{"formula": "cubic Cr1 Cs1 F6 K1 Rb1", "sg": "F-43m, No. 216", "case": "Cs_{Rb}^{0}, 40-atom supercell, referenced to the pure elements", "xc": "GGA-PBE", "remark": "doubtful: it includes the strain energy of another functional's geometry", "formation energy [eV]": 0.01}
{"formula": "trigonal Ge2 Se1 Sn1 Te2 (11-20) surface", "sg": "P3m1, No. 156", "case": "6.3 Å thick", "xc": "GGA-PBEsol", "remark": "doubtful: it includes the strain energy of another functional's geometry", "surface energy σ [J/m^2]": 0.43}
{"formula": "trigonal As2 Hf3 P1 Ru3", "sg": "P3, No. 143", "case": "Sb_{As} (next to 3 Hf and 6 Ru), sublattice concentration 1/6", "xc": "GGA-PBE", "remark": "doubtful: it includes the strain energy of another functional's geometry", "ΔE_sub [eV]": 1.10}
{"formula": "wurtzite SiGe", "sg": "P63mc", "case": "neutral Ge-on-Si antisite, 36-atom cell", "xc": "PBE0@PBE", "theoretical max. energy gap near E_F [eV]": 1.550, "theoretical gap between the highest occupied and lowest unoccupied levels [eV]": 1.550, "experiment": "Si0.5Ge0.5 (alloy, amorphous): optical gap 1.45 eV (film, hydrogenated a-Si,Ge:H, about 50 at.% Ge, glow discharge, Tauc plot)"}